Simulation summary

β-trisilicon tetranitride in P6₃/m, #176, S_N, N site surrounded by 3 Si atoms averaging 1.74 Å away, m_tot(q = -1) = 0 μB, m_tot(q = -2) = 1 μB, q = -1 not in its ground-state configuration; HISS + one-dimensional multiphonon theory with HSE06 coupling (remark: it has rearranged away from the named sites; one charge is never the lowest (negative U); such values missed their lab check badly, and real capture can be far faster); direct multiphonon capture cross-section at 300 K (electron capture at charge -1) 1.8e-17 cm²
bare W(110) slab, one impact of a neutral 35 eV Ar atom, normally incident, aimed 0.87 Å from a top-layer W atom and 0.84 Å from one 2.1 Å deep, substrate temperature 0 K, depths relative to the highest substrate atom, negative above it; r2SCAN molecular dynamics (remark: one trajectory, not a mean); kinetic energy of the projectile (at 29 fs) 10.99 eV; kinetic energy of the projectile (at 36.6 fs) 14.85 eV; kinetic energy of the projectile (at 51.9 fs) 18.62 eV; kinetic energy of the projectile (at 65.2 fs) 20.36 eV; kinetic energy of the projectile (at 71.8 fs) 20.54 eV; kinetic energy of the projectile (at 84.8 fs) 20.57 eV